[PBEsol] BeGa2S4 (I-42m, #121): shear modulus = 38 GPa, Young's modulus (Y) = 93 GPa
[r²SCAN] Mo5B3 (I4/mcm), interstitial Zn: total magnetic moment of the cell with one extra Zn atom relative to the pristine cell = 0.00 μ_B
[HSE06] MgInBr3 (Pnma, #62): calculated smallest valence-to-conduction band separation at the same k-point = 2.89 eV, calculated electronic band gap Eg with SOC included = 2.41 eV
[r2SCANh] ordered Mg0.25Cd0.5Zn0.25Se (I-4, #82): volume per atom = 26.5 Å^3/atom
[HSE06 with spin-orbit coupling where it matters, over all directions] ScGaN2 (Pmc21): electron effective mass m* = 0.31 m0
[r2SCAN+rVV10] magnesium thioaluminate (P-3m1, #164): E_exfol = 15.1 meV Å⁻², exfoliation energy without dispersion correction = 2.72 meV Å⁻²
[rev-vdW-DF2] CdAlSbTe (R3m, #160): crystal density = 5.02 g/cm³, formation energy with respect to competing phases = 12 meV per atom
[r2SCAN+rVV10] Cs4Ga2Se5 (P-1, #2): ΔHf = -1.26 eV/atom
[r2SCAN, at 300 K with vibrations] Pr2Zr2O7 (Fd-3m): vibrationally corrected r²SCAN volume at 300 K = 14.36 Å^3/atom
[r2SCAN+U] Ni8GaB15O32 (P1, #1): shear modulus = 115 GPa, Young's modulus (Y) = 290 GPa
[r²SCAN] TiSn2O6 (P42/mnm, #136), V_O⁰ defect: total magnetic moment change ΔM upon vacancy formation = 0.00 μ_B
[r²SCAN] BaZn2(PO4)2 (P21/c, #14): E_f(V_O) at the surface = 3.98 eV
[r2SCAN+rVV10] digallium tritelluride (Imm2, #44): bulk elastic modulus = 30 GPa
[r2SCAN+rVV10] bismuth scandium oxide (R3c, #161): crystal density = 7.41 g/cm³, formation energy with respect to competing phases = 20 meV per atom, atomization energy per atom = 5.65 eV/atom
[r²SCAN] iridium monoboride (P-6m2, #187): net magnetization = 0.00 μB/atom
[HSE06] Ag2MoBr6 (P-31c, #163): calculated smallest valence-to-conduction band separation at the same k-point = 0.27 eV
[r²SCAN] FeCo5Al4 (P4/mmm): maximum on-site magnetic moment = 3.04 μ_B, magnetization = 0.57 T, absolute DOS spin polarization at EF = 50 %, energy of the lowest non-ferromagnetic order relative to the ferromagnetic state = 8 meV per magnetic atom
[HSEsol] Cu7HgIn8Te16 (I-4): net magnetization = 0.00 μB/atom
[PBE0] K8Li8Pb7TaF48 (C2, #5) (remark: the magnetic order is undecided): maximum on-site magnetic moment = 0.19 μ_B, magnetization = 0.01 T
[r²SCAN] ZrPdZn (P63/mmc, #194), (10-12) surface plane: surface formation energy = 1.56 J m-2
[r²SCAN] DyPdIn5 (P4/mmm, #123), (113) surface plane: surface formation energy = 0.81 J m-2
[GW (G0W0@r2SCAN)] HfZrO4 (P-4m2), start: r²SCAN: calculated Eg = 6.38 eV
[r²SCAN] Pb3(AsO4)2 (R-3m), (0001) surface: surface formation energy = 0.31 J m-2
[HSE06] BaSrGdBiO6 (P-1, #2): calculated Eg = 3.59 eV